First-principles data

compound & space group & system & method & remark & result \\
\hline
hexagonal wurtzite ZnO(0001) surface hydroxylated with 5.6 bridge-bonded OH per nm² & - & reaction O-H* + O-GaEt2* → (O)2GaEt* + C2H6 (later ligand exchange; following O-H* + GaEt3 → O-GaEt2* + C2H6; the grafted Ga is bonded to one O and one OH of the surface), in-plane supercell area 1.08 nm² & transition-state theory on HSE06-D3(BJ)//r2SCAN+rVV10 & r2SCAN+rVV10 missed its lab check on barriers; may be largely strain; the polar slab has an unscreened field & log10(k/s⁻¹) at 100 °C -4.3; log10(k/s⁻¹) at 200 °C -0.7; log10(k/s⁻¹) at 300 °C 1.7; log10(k/s⁻¹) at 400 °C 3.3 \\
amorphous Si3N4 with 4.3 NH2 and 4.3 NH per nm² & - & reaction N-H* + Ru(EtCp)2 → N-Ru(EtCp)* + EtCpH (Ru(EtCp)2 = bis(ethylcyclopentadienyl)ruthenium) at a full inhibitor layer of trichloro(propyl)silane (bound by Si(nPr)Cl3 + H* → SiC3H7Cl2* + HCl; 2.6 per nm²), 1.16 nm² cell, gas at 10 Pa & transition-state theory on optB88-vdW//r2SCAN+rVV10 & not checked against measurements; a higher saddle may lie on the way; its edge-sharing tetrahedra may be unusually reactive; one patch of a glass that a learned potential made; the slab has a lower form; with estimated vibrations & activation energy of the reaction from the adsorbed state, from the local Arrhenius slope at 250 °C 3.93 eV; decadic logarithm of the rate coefficient in s⁻¹ for reaction out of the adsorbed state at 250 °C -24.9; log k$_b$ (base 10, backward reaction, s⁻¹) at 250 °C 2.9; log10 of the reactive sticking coefficient at 250 °C -32.9 \\
pair of neutral Xe and Pt atoms in vacuum & - & lowest state found, referenced to the free atoms & scalar-relativistic CCSD(T) & not checked against measurements & energy relative to the separated atoms at R = 0.45 Å 6222.6 eV; energy relative to the separated atoms at R = 0.5 Å 4504.1 eV; energy relative to the separated atoms at R = 0.6 Å 2524.7 eV; energy relative to the separated atoms at R = 0.7 Å 1464.3 eV; energy relative to the separated atoms at R = 0.8 Å 880.4 eV; energy relative to the separated atoms at R = 1 Å 349.3 eV \\
alpha-gallium mononitride & - & cadmium incorporated on the gallium sublattice, q = -1, defect density 1×10²⁰ cm⁻³, without phonon-carrier scattering, orientational average & PBEsol (partly with r2SCAN force constants) + T-matrix and Boltzmann transport & the same calculation in r2SCAN missed its lab check on dopants that give free carriers; the defect's scattering is probably a little low & 200 K lattice thermal conductivity 173 W/mK; 400 K lattice thermal conductivity 91.7 W/mK; 600 K lattice thermal conductivity 64.6 W/mK \\
V_O–N complex near the a-SiO$_2$/a-InGaZnO$_4$ interface, model 2 & - & 0.5 Å into the a-InGaZnO$_4$ from interface 2 & TASK & one site in one model; the glass itself may hold the carrier; includes a wider rearrangement of the stack; the same calculation in HSE06 missed its lab check & (+2/-1) charge transition level above the VBM of amorphous InGaZnO$_4$ 0.50 eV \\
wurtzite AlN with Li on 16.7% of the cation sites and V on 16.7% of the cation sites & - & stress-free, one quasi-random Al32Li8V8N48 cell & HSE06 & the same calculation in r2SCAN+rVV10 missed its lab check; only r2SCAN+rVV10 found the lowest electronic state & kt2 (electromechanical coupling) 18.6 % \\
gaseous TiFCl2 & - & name: dichlorofluorotitanium & ωB97X-D3(BJ) & - & E$_{ZPE}$ 0.126 eV \\
4H-SiC & P63mc & Cl on C's site next to Si on C's site, 4H polytype, charge +3, C1 symmetry & PBEsol at r2SCAN's lattice & - & mean Si–Si distance (defect Si to 4 neighbours) 2.150 Å \\
CaCu$_5$ & P6/mmm, hexagonal & r2SCAN-optimized geometry & PBEsol & - & resistivity–mean free path product for transport along a, constant-λ approximation 11.9 ×10⁻¹⁶ Ω m²; ρ₀λ product along c (constant mean free path approximation) 6.78 ×10⁻¹⁶ Ω m²; ρ$_{0λ}$ from the directionally averaged conductivity in the constant-mean-free-path approximation 9.50 ×10⁻¹⁶ Ω m² \\
diamond cubic elemental silicon & Fd$\bar{3}$m, cubic & fluorine–vacancy defect pair (F$_\text{i}$–V$_\text{Si}$), charge -1, spin 1, about C3v symmetry, nucleus: Si with 3 Si at 2.33 to 2.36 Å, with the most spin, mean of 3 alike & HSE06 & the isotropic part lacks core polarization & eigenvalue of A(²⁹Si) closest to zero -218 MHz; ²⁹Si hyperfine parameter A$_2$ (principal values ordered by magnitude) -218 MHz; largest-magnitude principal value of the ²⁹Si hyperfine tensor -276 MHz \\
hydrogenated amorphous silicon carbon nitride (SiCN:H) with 39 at.% H (model composition Si$_{36}$N$_{22}$C$_{28}$H$_{54}$) & - & reaction Si-H + HF → Si-F + H2 of one molecule with one Si-H bond, at one 1.49 Å bond picked for a low transition state, with the attacked Si bonded to 1 H, 2 N and 1 C, and the leaving H to 1 Si, before the molecule comes & r2SCAN+rVV10 & the glass is a bond-switching model & Bader charge on Si at the site of attack 2.89 e; Bader charge on the leaving H atom -0.69 e \\
WSi$_2$ (tungsten silicide) & I4/mmm, tetragonal & suspended (110)-oriented film, 0.91 nm in thickness,, thickness of 4 atomic planes & PBEsol + non-self-consistent spin-orbit coupling on rescaled r2SCAN geometries & - & N(E$_F$) 0.484 states/(eV atom) \\
gaseous Hf(MeCp) & - & name: (methylcyclopentadienyl)hafnium & ωB97M-V//ωB97X-D3(BJ) & a ground state's spin is unsure; more diffuse functions might bind the anion more & Hf 5d character of the added electron's orbital in the geometry-optimised anion 78 %; C 2p character of the added electron's orbital in the geometry-optimised anion 16 %; weight of the relaxed anion's excess-electron orbital outside the span of the occupied free-atom shells 4 %; RMS radius of the excess-electron orbital in the relaxed anion 1.9 Å \\
acetylacetonate (acac) adlayer on Ni/Si-terminated NiSi(111) & - & 1.16 nm² cell, acac: acetylacetonate & optB88-vdW//rev-vdW-DF2 & not checked against measurements; lies above a mixture of thinner and denser layers in rev-vdW-DF2 & average formation energy per adsorbate at a coverage of 3.5 nm⁻², relative to gas-phase CH$_4$, H$_2$O and H$_2$ 3.71 eV \\
reaction Co(tmeda)Cl2* + SiCl3* → Co(tmeda)Cl* + SiCl4* on Si-terminated CoSi2(111) & - & tmeda: tetramethylethylenediamine & harmonic transition-state theory on RPBE//rev-vdW-DF2 & close to its periodic image, so may depend on the cell's size; further bonds break past the saddle & log10 of the forward rate coefficient in s⁻¹ per surface site at 200 °C, for unit coverages of the reactants 3.0; log10 of the forward rate coefficient in s⁻¹ per surface site at 300 °C, for unit coverages of the reactants 4.4; log10 of the forward rate coefficient in s⁻¹ per surface site at 400 °C, for unit coverages of the reactants 5.4; log10 of the site-normalized backward rate constant in s⁻¹ at unit coverages, 300 °C 6.0 \\
h-BN & P63/mmc & P on B's site, in the growth that favours it most, with chemical potentials relative to the elements of 0 eV for P and -1.77 eV for B & r2SCAN+rVV10 with HSE06 band edges & an unsure finite-size correction; not checked against measurements & ΔE$_f$(q = +2) with the Fermi energy at the VBM -0.95 eV \\
pair of neutral Br and Ta atoms in vacuum & - & lowest unrestricted SCF solution located & scalar-relativistic r2SCAN & - & net number of unpaired spins at a separation of 2.2 Å 4 \\
amorphous phase of In-Ga-Zn-O with 2:2:1 cation stoichiometry & - & Ga atom (neighbours O at 1.88, 1.92, 1.92, 1.96 and 1.98 Å; nearest metal Zn at 3.15 Å), melt-quench model no. 3, without defects & r2SCAN ΔSCF & not checked against measurements; a learned potential made the glass & Ga 2p binding energy relative to the average for gallium in the defect-free film -0.13 eV \\
an O vacancy in amorphous In-Zn oxide (In:Zn = 1:3) & - & 153-atom sample no. 1 & DD-PBE0 + transition-state theory with r2SCAN prefactors & a learned potential made the glass; not checked against measurements & log D (base 10, D in cm²/s) for the +2 charge state at 100 °C -13.2; log D (base 10, D in cm²/s) for the +2 charge state at 200 °C -10.7; log D (base 10, D in cm²/s) for the +2 charge state at 300 °C -9.2; log D (base 10, D in cm²/s) for the +2 charge state at 400 °C -8.1 \\
4-atom platinum cluster on the (111) surface of iridium & - & no reaction with the surface & RPBE & the same calculation in r2SCAN+rVV10 missed its lab check; a larger cell may hold a lower, longer shape & energy of the heaped or upright form less the flat-lying form 0.64 eV \\
Ti on W's site beside O on Se's site in free-standing monolayer 2H-WSe2 & - & - & rev-vdW-DF2 & - & favored charge state with the Fermi energy at the gap centre -1 e \\
aqueous cleavage of the Ge-F bond of [GeF5-F]²⁻ by acid hydrolysis with H3O⁺ & - & explicit solvation by 3 extra waters, 1 molar etchant, dissociative channel & ωB97M-V/SMD//B3LYP-D4 & this method missed its lab check; the change with temperature is unreliable & Gibbs free energy barrier at 80 °C (largest rise from the reactants or any preceding minimum) 77.7 kJ mol⁻¹; lg(k/s⁻¹) per bond from Eyring theory at 80 °C and c(etchant) = 1 mol/L 1.4; Gibbs free energy barrier at 160 °C (largest rise from the reactants or any preceding minimum) 92.8 kJ mol⁻¹; lg(k/s⁻¹) per bond from Eyring theory at 160 °C and c(etchant) = 1 mol/L 1.8 \\
Al (aluminium) & Fm$\bar{3}$m, cubic & interstitial nitrogen diffusion, NH$_3$/H$_2$ atmosphere at 1 bar per gas, treated as a dilute solid solution with no compound precipitation & r2SCAN+rVV10 + harmonic transition-state theory on rescaled r2SCAN geometries and vibrations & the same calculation in r2SCAN missed its lab check on diffusivities; beyond the dilute limit, so only a formal value & log10 permeability in atoms/(m·s) at 100 °C 13.5; log10 permeability in atoms/(m·s) at 400 °C 18.3; log10 permeability in atoms/(m·s) at 800 °C 20.8 \\
the gas-phase dissociative ionization e⁻ + Te(vinyl)2 → Te(vinyl) + C2H3⁺ + 2 e⁻ & - & - & ωB97M-V//ωB97X-D3(BJ) & not checked against measurements & thermodynamic threshold (T = 0 K) 11.02 eV \\